## Pb2CGe in P-4m2
DFT-r2SCAN results
density of states within about 0.2 eV of the Fermi level: 0.275 states/eV per atom
mean Fermi velocity: 4.467 10⁵ m/s

## NaYZr2O6 in Fm-3m
optB88-vdW results
remark: doubtful: it includes the strain energy of another functional's geometry
energy relative to the Amm2 structure: 179.4 meV/atom

## Sc2Se2Te in R3m, -1% biaxial strain in the (0001) plane
GW (G₀W₀@PBEsol) results
computed band gap: 0.77 eV

## ordered In0.5Sc0.25Al0.25N in Cm
PBE0 results
computed band gap: 2.84 eV